Simulation summary

amorphous In-Ga oxide (In:Ga = 3:1), In atom (bonded to 5 O; 3.84 Å from the defect) at an O vacancy (charge +2; the missing O was bonded to 2 In and 2 Ga; nearest metals Ga at 2.0 Å, Ga at 2.1 Å, In at 2.6 Å, In at 2.7 Å and In at 3.6 Å) by LAK on r²SCAN geometries (remark: such values missed their lab check, which had only other elements; a learned potential made the glass) → nuclear quadrupole interaction constant C_Q(¹¹⁵In) 198 MHz
a shorted capacitor of tetragonal (P4mm) PbTiO3 (001) between RuO2-ended SrRuO3(001) electrodes, 17 cation planes thick, ending in PbO, cubic perovskite SrRuO3 strained to fit the film, abrupt single-domain model, with Ca in place of all the outermost cations at its top interface, polarized toward the top interface, planes counted from the interface that the polarization points away from by r²SCAN+rVV10 (remark: not checked against measurements) → out-of-plane polar cation–anion displacement in cation layer 13 0.28 Å, out-of-plane polar cation–anion displacement in cation layer 14 0.23 Å, out-of-plane polar cation–anion displacement in cation layer 15 0.30 Å, out-of-plane polar cation–anion displacement in cation layer 16 0.18 Å, out-of-plane polar cation–anion displacement in cation layer 17 0.36 Å
a single Cu adatom at an A step (with a square microfacet) of Au(111) by DFT (PBEsol) → energy change for attachment to the step from the lower terrace, relative to the terrace site -0.774 eV
the reaction CH3CH2I* → CH2CH2I* + H* on Ir(111) precovered with 4.8 I per nm², 1.03 nm² cell by rev-vdW-DF2 (remark: this method missed its lab check on clean surfaces' barriers; the layer rearranges into a higher form than its reference, and a lower one may exist) → activation energy from the adsorbed reactant 0.95 eV, reverse activation barrier from the separately adsorbed products 0.92 eV, energy of the activated complex relative to the reactant in the gas phase 0.36 eV, change in transition-state energy from the clean surface, with both energies relative to the gas 1.32 eV
monolayer of NbOI2-type TaOClI (Cl and I on alternate bridges, with the metals paired across Cl), high-symmetry nonpolar form, relaxed lattice by DFT-LDA (remark: not checked against measurements; it has no polar well) → relative energy (polar phase set to zero) 0.0 meV per 8-atom cell
BH2 adsorbed on Mo(110) precovered with 2.3 acac per nm², 1.75 nm² cell, acac: acetylacetonate by rev-vdW-DF2 (remark: the layer rearranges into a higher form than its reference, and a lower one may exist; the layer has a lower arrangement that the search missed) → shortest adsorbate-to-substrate B–Mo bond distance 2.15 Å, shortest adsorbate-to-substrate H–Mo bond distance 2.10 Å, longest boron-hydrogen bond length in the adsorbate 1.25 Å
outdiffusion of atomic silicon at the aluminum/ruthenium-terminated RuAl(110) surface, 1.3 Si nm⁻², emergence from the most stable subsurface site (2.15–4.3 Å deep) to the most stable surface site by r²SCAN+rVV10 on rescaled rev-vdW-DF2 geometries (remark: not checked against measurements; the slab may have a lower magnetic state; metastable, as a structure with a displaced host atom lies over 1 eV lower; the saddle leads to a state with a displaced host atom; not the effective barrier, as the route passes a lower minimum that would trap the atom) → energy of the saddle point relative to the starting site, without zero-point energy 0.16 eV
bulk solid HfF4 (C2/c), etch reaction HfF4(s) + en(g) → HfF4(en)(g) (en = ethylenediamine) by HSE06-D3(BJ)//r²SCAN+rVV10 (remark: only r2SCAN+rVV10 has a lab check's verdict) → overall reaction energy per atom removed 0.51 eV
Zr_Ti in γ-TiAl(110) (Al termination, site depth 4.2 Å), Miller indices refer to the four-atom cell by RPBE on rescaled rev-vdW-DF2 geometries (remark: the same calculation in rev-vdW-DF2 missed its lab check on pure metals) → Zr_Ti defect formation energy with chemical potentials from solid Zr and solid Ti 0.07 eV
interstitial C atom beneath the θ-CuAl2(001) surface with Al termination, 1.4 C atoms/nm², lowest-energy site 2.15–5 Å below the surface by rev-vdW-DF2 → C local vibrational mode (LVM) frequency, lowest of three, host frozen 355 cm⁻¹, ν_mid(C) (middle of 3 modes, fixed host) 463 cm⁻¹, largest of the three carbon vibration frequencies in the rigid-lattice approximation 642 cm⁻¹
Ru (Fm-3m), sheared along [11-2] on the (111) plane with hydrostatic pressure held at 4 GPa, remaining stresses relaxed, stress and strain referenced to the hydrostatically compressed crystal by DFT (r2SCAN) (remark: not checked against measurements; approximate; only a few wavevectors were tested) → ideal strength (true stress, limited by phonon instability) 15.1 GPa, engineering shear strain at the onset of instability 9.8 %
structural model 2 of the Si(001)/SiO2 interface, Si dangling bond (backed by three Si, a model of the Pb1 centre) near the interface, 1.1 Å into the Si from interface 2, total charge 0, reaction: Si• + HF → Si-F + H by DFT (r2SCAN) (remark: one path at one site in one model; the released atom ends up bonded, not free; an end point may not be fully relaxed; the products have a lower arrangement; not checked against measurements) → final-state energy relative to the isolated neutral dangling bond and gas-phase HF -0.35 eV